First-principles data

- AlB2-type ScB2: HSE06 lattice constant a 3.134 Å, length of lattice vector c 3.512 Å; vs experimental value: a = 3.148 Å (AlB2 type, X-ray powder diffraction)